crystal, space group, functional, result
(121) Zr2W3Si4 surface, "Pnma, No. 62", r2SCAN meta-GGA, surface formation energy 2.02 J m-2
(130) Hf4CuN2 surface, "Cmcm, No. 63", r2SCAN meta-GGA, work function φ 3.70 eV
AuAsO4, "C2/c, No. 15", HSE06 hybrid DFT, calculated band gap 3.70 eV
Ga2GeO5, "P-1, No. 2", G₀W₀@r2SCAN, calculated G0W0 band gap 5.46 eV